{"formula": "CaCuIn2", "sg": "Cmcm", "xc": "DFT-r2SCAN", "ΔHf [eV/atom]": -0.4}